Computed values

Crystal & System & Method & Calculated energy band gap [eV] \\
\hline
SnPbO2 & sheet & DFT-PBEsol & 2.54 \\